Calculated properties

crystal, symmetry, functional, remark, mixing energy relative to Sn2GeSi and Pb2GeSi in the I212121 structure [meV per atom]
SnPb3Ge2Si2, #5, HSE06 hybrid DFT, doubtful: it includes the strain energy of another functional's geometry, 1.000
SnPbGeSi, #24, MS1, doubtful: it includes the strain energy of another functional's geometry, -7.389